{"compound": "amorphous ZrO₂ film with TiN(001) top and bottom electrodes and 5.2 × 10¹⁴ cm⁻² of extra oxygen", "system": "Zr atom (bonded to 5 O at 2.06 to 2.33 Å and 2 N at 2.09 to 2.73 Å; bonded to the added N; 2.7 Å into the amorphous ZrO2 from the electrode's outer plane) at N on O's site (2.0 Å into the amorphous ZrO2 from the electrode's outer plane) in a stack", "method": "PBEsol ΔSCF on r2SCAN geometries", "remark": "atoms' shifts narrowly missed their lab check; one small model of the interface; the oxide's binding energies are probably too high", "Zr 3d binding-energy shift from gaseous ZrF₄ (Fermi-level reference for the solid, vacuum-level reference for the gas) [eV]": -9.36}
{"compound": "orthorhombic Hf0.5Zr0.5O2 between TiN(111) electrodes", "system": "Zr atom (bonded to 4 O at 2.08 to 2.23 Å, 1 H at 2.17 Å and 1 Ti at 3.06 Å; bonded to the added H; 2.8 Å into the orthorhombic Hf0.5Zr0.5O2 from the electrode's outer plane that the polarization points towards) at interstitial H (1.8 Å into the orthorhombic Hf0.5Zr0.5O2 from the electrode's outer plane that the polarization points towards) in a stack", "method": "LAK ΔSCF on r2SCAN geometries", "remark": "atoms' shifts narrowly missed their lab check; one small model of the interface; the stack's own moments are left out; a final state screened by an electron from the metal, up to 1 eV under the poorly screened one; the oxide's binding energies are probably too high", "Zr 3d binding-energy shift from gaseous ZrF₄ (Fermi-level reference for the solid, vacuum-level reference for the gas) [eV]": -10.06}